Formula; Space group; Functional; Remark; Harmonic mean of the directional hole effective masses [mₑ]
OsSnSe; Pmn21; vdW-DF-cx; doubtful; 1.371